First-principles data

| formula | space group | system | functional | F adsorption energy from a machine-learned potential (geometry optimized with that potential, not DFT) [eV] |
|---|---|---|---|---|
| VFeAs2 | Pbcn | (001) surface, slab: large | learned potential, on a structure that it relaxed and DFT didn't | -0.436 |
| CaLaGa3O7 | Cmm2 | (221) surface | learned potential, on a structure that it relaxed and DFT didn't | -0.12 |